First-principles data

At the r2SCAN+rVV10 level, NiRhBi4(100) in P2/m (non-spin-polarized) shows an E_surf of 0.93 J/m². According to DFT-r2SCAN, TlV4Se6S2(001) in Cm (alternate slab termination) has an E_surf of 0.12 J/m². According to r2SCAN+rVV10, the (110) surface of Al4Sb3As in I-42m has an E_surf of 0.79 J/m². At the DFT-r2SCAN level, Ba5O4Te(110) in Cmcm shows an E_surf of 0.40 J/m². At the r2SCAN+rVV10 level, the (100) surface of Be3Se2S in Cmc21 shows an E_surf of 0.66 J/m². According to DFT-r2SCAN, MgMo6Se8(10-2) in P-1 has an E_surf of 0.41 J/m². At the DFT-r2SCAN level, ScZrAgGa(111) in F-43m shows an E_surf of 1.48 J/m². According to r2SCAN+rVV10, Ag2CuPSe4(101) in I-4 (remark: may be polar) has an E_surf of 0.49 J/m².